LAK on r²SCAN geometries run on amorphous InGaZnO4, O atom (neighbours Ga at 1.84 Å (which has 4 O), Ga at 1.84 Å (4 O), Zn at 2.03 Å (4 O); 3.77 Å from the defect) at an O vacancy (charge 0; the missing O was bonded to 1 In and 2 Ga; nearest metals Ga at 1.9 Å, In at 2.2 Å, Ga at 3.0 Å, In at 3.0 Å and Zn at 3.5 Å) (remark: such values missed their lab check; a learned potential made the glass; includes a lasting rearrangement of the glass) finished: ¹⁷O quadrupole coupling C_Q (eQV_zz/h) = 4.95 MHz, asymmetry parameter η of the electric field gradient tensor = 0.72